Simulation summary

Nb4Mo [I4/m] was studied in DFT-r2SCAN, where its mass density equals 8.885 g cm⁻³, its average nearest-neighbor distance ⟨dNN⟩ equals 2.787 Å, its unit-cell parameter a equals 7.339 Å, its unit-cell edge length c equals 3.245 Å and its mean Nb-site bond distance (CN = 14) equals 3.023 Å.

Within HISS, MgMn₄Se₂Te₃ [I4̄m2] is found to have a net magnetic moment μ of 2.0 μB/atom.

Within DFT-PBEsol, BaLaTe₂ [R3̄m] (biaxially strained by +2% in the (0001) plane) (remark: without LO-TO splitting) is found to have a highest phonon wavenumber at q = 0 (without LO–TO splitting) of 134 cm-1.

BiCdP [I2₁2₁2₁] was studied in DFT-PBEsol, where its V/N equals 26 Å³ per atom.